Relaxed structures from a DFT study of Au on Al's site in GaAl3P4 (P-43m)

They can include metastable forms and reference structures, such as a clean host or a free molecule. Learned potentials proposed many of the starting structures, and made any amorphous part.

A periodic cell (Al17AuGa6P24, charge +4), relaxed in DD-RSH-CAM:
48
Lattice="-5.4726 -5.4726 5.4726 -5.4726 5.4726 5.4726 -5.4726 0 -10.9453" pbc="T T T"
P -7.061 1.408 -6.845
Al -8.116 -2.515 -5.579
Ga -5.382 0.159 -5.618
Al -8.364 2.765 -5.422
P -6.683 -1.255 -4.214
P -9.672 1.337 -4.088
P -8.916 -3.485 -3.524
Al -8.093 0.105 -2.925
Al -2.774 -0.004 -2.774
Au -11.114 -2.72 -2.72
Al -5.478 2.726 -2.72
Al -10.949 2.753 -2.724
P -8.898 -2.014 -2.023
P -4.078 -1.35 -1.358
P -12.362 1.399 -1.379
P -6.885 1.367 -1.396
P -9.581 4.116 -1.395
Ga -5.52 -0.027 -0.047
Al -8.203 2.764 -0.027
Al -8.038 -2.911 0.085
Ga -11.24 0.299 0.309
P -9.585 -4.058 1.355
P -12.364 -1.412 1.375
P -6.869 -1.362 1.355
P -4.227 1.349 1.358
P -9.506 1.366 1.365
P -6.867 4.09 1.384
P -1.464 -1.399 1.456
Al -5.511 -2.734 2.718
Al -2.891 0.008 2.694
Al -5.565 2.684 2.748
Al -10.851 2.785 2.716
Al -8.226 -0.055 2.763
Al -13.539 -0.07 2.909
P -6.913 -4.052 4.078
P -9.577 -1.418 4.1
P -4.197 -1.347 4.12
P -12.097 1.323 4.133
P -6.914 1.328 4.145
P -4.188 4.092 4.124
Ga -5.875 5.198 5.225
Al -8.334 -2.821 5.479
Ga -10.861 -0.079 5.548
Ga -5.563 -0.05 5.529
Al -8.266 2.703 5.493
P -7.076 -1.385 6.884
P -9.597 1.377 6.896
Al -8.331 0.035 8.292

A periodic cell (Al17AuGa6P24, charge +3, net moment 1 μB), relaxed in DD-RSH-CAM:
48
Lattice="-5.4726 -5.4726 5.4726 -5.4726 5.4726 5.4726 -5.4726 0 -10.9453" pbc="T T T"
P -6.956 1.393 -6.802
Al -8.136 -2.67 -5.54
Ga -10.901 -0.019 -5.476
Ga -5.385 0.024 -5.496
Al -8.275 2.804 -5.415
P -9.46 -4.08 -4.144
P -6.805 -1.352 -4.141
P -9.592 1.362 -4.095
Al -8.158 0.02 -2.816
Au -10.944 -2.778 -2.742
Al -13.734 0.025 -2.67
Al -2.732 -0.022 -2.742
Al -10.944 2.747 -2.74
Al -5.468 2.719 -2.715
P -9.498 -1.378 -1.367
P -4.091 -1.384 -1.385
P -12.298 1.366 -1.387
P -6.857 1.351 -1.375
P -9.562 4.096 -1.388
Al -8.151 -2.827 0.019
Ga -10.985 -0.016 -0.007
Ga -5.476 -0.027 -0.023
Ga -0.082 0.023 0.007
Al -8.197 2.729 -0.009
P -9.547 1.338 1.34
P -9.567 -4.091 1.388
P -12.308 -1.373 1.385
P -6.856 -1.369 1.35
P -1.378 -1.375 1.379
P -4.154 1.369 1.376
P -6.846 4.086 1.377
Al -5.477 -2.749 2.704
Al -8.207 -0.024 2.733
Al -2.774 -0.006 2.668
Al -10.909 2.729 2.703
Al -13.634 -0.01 2.795
Al -5.507 2.727 2.761
P -6.848 -4.086 4.079
P -9.564 -1.372 4.109
P -4.106 -1.375 4.083
P -6.865 1.335 4.13
P -12.26 1.371 4.087
P -4.139 4.119 4.132
Al -8.264 -2.821 5.446
Ga -10.94 -0.027 5.485
Al -8.217 2.73 5.474
P -6.926 -1.376 6.843
P -9.565 1.357 6.837

A periodic cell (Al17AuGa6P24), relaxed in DD-RSH-CAM with forces of up to 0.12 eV/Å left:
48
Lattice="-5.4726 -5.4726 5.4726 -5.4726 5.4726 5.4726 -5.4726 0 -10.9453" pbc="T T T"
P -6.834 -1.321 -9.559
Al -8.191 0.084 -8.206
P -9.525 -1.349 -6.859
P -6.955 1.496 -6.736
Al -8.089 -2.715 -5.572
Ga -10.935 -5.4 -5.46
Ga -5.485 0.074 -5.49
Al -8.329 2.761 -5.373
P -9.463 -3.98 -4.211
P -6.811 -1.364 -4.117
P -4.104 1.369 -4.072
P -9.63 1.306 -4.048
Al -5.524 2.73 -2.755
Au -10.945 -2.754 -2.739
Al -8.23 -0.078 -2.726
Al -2.736 -0.017 -2.736
Al -10.948 2.751 -2.737
P -6.824 -4.091 -1.358
P -4.092 -1.379 -1.358
P -12.263 1.306 -1.425
P -6.882 1.349 -1.39
P -9.588 4.15 -1.386
P -9.482 -1.491 -1.267
Ga -10.927 -0.074 -0.011
Ga -5.487 -0.002 -0.005
Al -8.228 2.747 -0.027
Al -8.125 -2.773 0.101
P -6.8 -1.364 1.424
P -12.367 -1.347 1.388
P -9.573 1.362 1.352
P -4.126 1.381 1.359
P -6.854 4.091 1.36
Al -8.212 0.008 2.737
Al -13.701 0.083 2.734
Al -10.928 2.735 2.735
Al -5.493 2.734 2.742
Al -5.427 -2.739 2.754
P -9.624 -1.366 4.049
P -6.843 -4.101 4.075
P -6.847 1.358 4.123
P -4.135 4.109 4.116
Al -8.296 -2.772 5.374
Ga -5.491 -0.077 5.484
Ga -10.934 -0.002 5.476
Al -8.191 2.747 5.499
P -6.944 -1.49 6.743
P -9.542 1.353 6.861
Al -8.193 -0.073 8.194

A periodic cell (Al17AuGa6P24, charge -1, atomic moments summing to 0.6 μB), relaxed in r2SCAN:
48
Lattice="-5.4726 -5.4726 5.4726 -5.4726 5.4726 5.4726 -5.4726 0 -10.9453" pbc="T T T"
P -6.895 1.295 -6.867
Ga -5.488 -0.017 -5.521
Al -8.186 2.71 -5.524
Al -8.213 -2.767 -5.44
Ga -10.956 -0.01 -5.441
Ga -10.918 5.465 -5.442
P -9.506 -4.18 -4.096
P -6.84 -1.368 -4.1
P -9.564 1.386 -4.121
Au -10.936 -2.757 -2.751
Al -2.734 0.013 -2.751
Al -8.178 0.042 -2.745
Al -10.939 2.722 -2.743
P -4.102 -1.366 -1.39
P -9.516 -1.309 -1.41
P -12.31 1.387 -1.375
P -6.795 1.394 -1.38
P -9.552 4.087 -1.39
Al -8.216 -2.732 -0.059
Ga -10.913 0.001 -0.053
Ga -5.465 -0.006 -0.001
Al -8.195 2.734 -0.009
P -9.561 -4.118 1.324
P -12.252 -1.411 1.317
P -6.858 -1.374 1.356
P -4.097 1.347 1.378
P -9.565 1.375 1.365
P -6.833 4.101 1.371
Al -10.889 -2.739 2.71
Al -5.514 -2.739 2.748
Al -13.629 -0.059 2.688
Al -8.197 0.011 2.731
Al -10.945 2.734 2.72
Al -5.46 2.73 2.73
Al -2.768 -0.059 2.764
P -6.85 -4.116 4.127
P -9.544 -1.369 4.105
P -4.142 -1.416 4.133
P -12.303 1.348 4.074
P -6.834 1.379 4.102
P -4.105 4.099 4.09
Al -8.186 -2.726 5.517
Ga -10.943 -0.004 5.46
Al -8.213 2.742 5.467
P -9.611 1.401 6.835
P -6.846 4.086 6.843
P -6.89 -1.303 6.874
Al -8.236 0.042 8.21
